Simulation summary

Within PBE+D3(BJ), a 2D sheet of rhombohedral ScSbSe₂Te (space group R3m, no. 160) (1 layer) is found to have a cleavage energy of 0.6 J m⁻².
Within PBEsol, a substitutional nickel impurity at the platinum site in cubic PtHg₄ (space group Im3̄m, no. 229) (1 in 5) is found to have a density of states within about 0.4 eV of the Fermi energy of 0.212 states/eV per atom.
hexagonal GdZnSi(112̄0) (space group P6̄m2, no. 187) (6.1 Å film) was studied in PBEsol, where its work function φ equals 4.0 eV.
tetragonal Ba₄Sn₂TiNbO₁₂ (space group I4/mmm, no. 139) was studied in SevenNet-l3i5 (machine-learned potential), where its E_form equals -2.6 eV per atom.